Gd,Sc-codoped polar orthorhombic (Pca2_1) HfO2 with Gd on 6.25% and Sc on 6.25% of the cation sites and compensating vacancies on 3.12% of the O sites, fully relaxed (zero stress), one Hf28Gd2Sc2O62 SQS realization, single ferroelectric domain, Voigt axes 1 ∥ long lattice vector and 3 ∥ P counted from fluorite / r2SCAN+rVV10 (remark: not checked against measurements) / elastic constant C44 83 GPa / elastic constant C55 79 GPa / elastic constant C66 112 GPa